r2SCAN with HSE06 band edges gives an O monovacancy (V(O)) in orthorhombic strontium zinc oxide in Pnma, No. 62 (multiplicity 4, Wyckoff letter c, fractional position 0.05, 0.25, 0.74) (remark: further charges may be stable) a (2+/+) CTL above the VBM of 2.22 eV, a (2+/+) CTL below the CBM of 1.62 eV, a (+/0) CTL above the VBM of 2.43 eV and a (+/0) CTL below the CBM of 1.41 eV. r2SCAN predicts that a neutral Se vacancy in VSe in P63/mmc (Se-rich) has a formation enthalpy of 4.4 eV. r2SCAN with HSE06 band edges gives a N substitutional on Se (N(Se)) in enargite-type copper selenophosphate (Wyckoff 2a (0, 0.15, 0.62), at the chemical potential limit that most favors the defect) a formation energy (charge 0, Fermi level at VBM) of 2.09 eV and a formation energy (charge -1, Fermi level at VBM) of 2.12 eV. r2SCAN predicts that half-Heusler TaCoSn(311) surface in F-43m, No. 216 (Sn termination above Ta, from the bulk band edges) has a CBM depth below vacuum of 3.7 eV. r2SCAN+rVV10 with HSE06 band edges predicts that Ni on Cu's site in stannite Cu2CdSiTe4 in I-42m has a number of unpaired electrons (q = +1) of 2, a number of unpaired electrons (q = 0) of 1 and a number of unpaired electrons (q = -1) of 0.00. r2SCAN predicts that the (10-1) surface of CaNb2O6 in C2/m (ending in O over O and NbO) has a perpendicular relaxation of the outermost oxygen atoms away from the slab's central plane of -0.04 Å. r2SCAN gives cubic NpPd3 in Pm-3m, No. 221 a magnetic moment of 0.0 μB/atom. r2SCAN gives the (100) surface of TiNb3B4 in Pmm2 (ending in Nb2B2 over TiNbB2 and, on the other side, ending in TiNbB2 over Nb2B2) a mean E_surf of 3.26 J m⁻² and an average isotropic surface stress (positive = tensile) of 3.6 N/m. HSE06 gives a Ga substitutional on Hf paired with a Si substitutional on Hf (Ga(Hf)–Si(Hf)) in monoclinic ordered Hf0.5Zr0.5O2 in Pc, No. 7 (long-range-ordered alloy) (remark: the host may rearrange around Ga_Hf–Si_Hf(+2); another spin is within 0.1 eV) a net magnetic moment of the defect with charge +2 of 3 Bohr magnetons. DD-RSH-CAM gives a P substitutional on Si (P(Si)) in magnesium metasilicate perovskite a (+/-) CTL above the VBM of 6.80 eV and a (+/-) CTL below the CBM of 3.07 eV. r2SCAN+rVV10 gives tetragonal CuAuAl2Te4(102) surface in I-4, No. 82 (Te termination above CuAuAl2Te3, from the bulk band edges) a CBM depth below vacuum of 3.7 eV. r2SCAN predicts that tetragonal Pt2PdSn(100) surface in P4/mmm, No. 123 (a half-occupied layer of PtPd termination above PtSn) has a perpendicular relaxation of the outermost platinum atoms away from the slab's central plane of -0.30 Å and a perpendicular relaxation of the outermost palladium atoms away from the slab's central plane of -0.23 Å. r2SCAN gives tetragonal Sr2CoOsO6(100) surface (a half-occupied layer of O termination above a half-occupied layer of O and Sr2CoOsO2) a surface energy γ of 1.1 J m⁻². HSE06 gives monoclinic SrCu(OH)4·H2O(10-1) surface in P2/c, No. 13 (H termination above a half-occupied layer of O, H, H, SrO, H and 2 O, from the bulk band edges) a VBM depth below vacuum of 5.5 eV. r2SCAN predicts that tetragonal ordered HfCoIrGa0.5Al0.5(001) surface in P-4m2, No. 115 (CoIr termination above HfAl) has a work function Φ of 4.4 eV. r2SCAN predicts that the (010) surface of YMg5Rh6 in Cmmm (ending in YMgRh2 over Mg2Rh2 and, on the other side, ending in Mg2Rh2 over Mg2Rh2) has a mean E_surf of 1.62 J m⁻² and an average isotropic surface stress (positive = tensile) of 1.8 N/m. HSE06 gives monoclinic Mg2Ni3O8(001) surface in C2/m, No. 12 (O termination above O and 2 Ni, from the bulk band edges) a VBM depth below vacuum of 8.4 eV. r2SCAN with HSE06 band edges predicts that an As substitutional on N (As(N)) in sinoite (disilicon dinitride oxide) (remark: further charges may be stable) has a (+/0) CTL above the VBM of 1.01 eV, a (+/0) CTL below the CBM of 5.60 eV, a (0/2-) CTL above the VBM of 5.58 eV and a (0/2-) CTL below the CBM of 1.02 eV. r2SCAN predicts that cubic TaRuSb(110) surface in F-43m, No. 216 (TaRuSb termination above TaRuSb) has a surface energy γ of 2.0 J m⁻². r2SCAN gives half-Heusler yttrium platinum antimonide(100) surface (Pt termination above YSb) a work function Φ of 3.8 eV. HSE06 gives tetragonal ordered Hf0.75Zr0.25O2(112) surface in I-42m, No. 121 (2 O termination above 2 O and Hf3Zr, from the bulk band edges) a VBM depth below vacuum of 8.2 eV. r2SCAN predicts that a F substitutional on N paired with a Fe substitutional on Ga (F(N)–Fe(Ga)) in wurtzite gallium nitride has a (2+/+) CTL above the VBM of 0.75 eV. r2SCAN with HSE06 band edges predicts that a Ni substitutional on Zn (Ni(Zn)) in brannerite-type zinc metavanadate (growth conditions giving the lowest defect formation energy) has a ΔHf (EF = E_VBM + Eg/2) of 0.12 eV. r2SCAN gives the (11-20) surface of Rb2LiGaF6 in R-3m (ending in 2 F over Rb2LiGaF2) an energy of occupied surface states above the valence band maximum of 0.52 eV and an isotropic surface stress f (tensile positive) of 0.0 N/m.